the second transition state in the aqueous cleavage of the Hf-N bond of HfF3-NHHf(OH)3 (a cluster model of the oxidised surface of a nitride of Hf) by H3PO4, 3 further explicit waters, etchant at 1 mol/L, a path on which the metal first binds the new group; at this point: Hf-N breaks
functional: B3LYP-D4/C-PCM
Hf–N distance to the leaving group: 3.276 Å
unsigned wavenumber of the imaginary mode: 100 cm-1